{"compound": "Nb5CoZn4", "space_group": "P4/mmm", "system": "constrained to the Hf5CoZn4 lattice", "method": "r²SCAN+rVV10", "magnetic moment [μB/atom]": 0.24}